[DFT (PBEsol)] YNi2B2C (space group I4/mmm, #139), Au incorporated on the Ni sublattice (Au(Ni)), 25% Au: near-Fermi-level density of states (DOS, window half-width ≈ 0.4 eV) = 0.465 states/eV per atom
[DFT (PBEsol)] body-centered tetragonal ZnO, neutral Cu interstitial defect (Cu(i)), 32-atom cell, from the pure elements: energy of formation = 2.40 eV
[DFT (PBE)] Bi4PO4Cl(010) slab (space group C2/m, #12), 3.8 Å film: ionization energy = 4.29 eV
[DFT-LDA] GaAs (space group I-4m2), neutral F interstitial, under +1% of biaxial strain in the (001) plane, 32-atom cell, As-rich (remark: doubtful: it includes the strain energy of another functional's geometry): energy of formation = -1.45 eV
[DFT (PBEsol)] NiGe(11-20) slab (space group R-3m, #166), 5.6 Å film: near-Fermi-level density of states (DOS, window half-width ≈ 0.2 eV) = 0.608 states/eV per atom
[DFT (PBEsol)] β-La: near-Fermi-level density of states (DOS, window half-width ≈ 0.4 eV) = 1.594 states/eV per atom
[MACE-MPA-0 (machine-learned potential)] Ga4Al2SbPAs4 (space group C2): volume = 24.0 A^3/atom
[SevenNet-l3i5 (machine-learned potential)] SnBiSbTe4 (space group R3m, #160) (remark: doubtful: it includes the strain energy of another functional's geometry): formation energy per atom = -0.22 eV/atom